Calculations on orthorhombic HfNb3O8 in Pmmm, no. 47 (+0.8% (001) biaxial strain) with GGA-PBEsol yield a density of states within about 0.4 eV of the Fermi level of 0.468 states/eV per atom, an energy relative to the unstrained cell of 2.407 meV/atom and a mean in-plane stress, positive in tension of 4.232 GPa.